First-principles data

crystal; space group; system; method; remark; workfunction [eV]
IrAu8; I4/mmm; (110) surface, 18.2 Å film; LDA; -; 5.13
RbCrSe2; R3m; (11-20) surface, 3.8 Å film; HSE06; doubtful; 3.77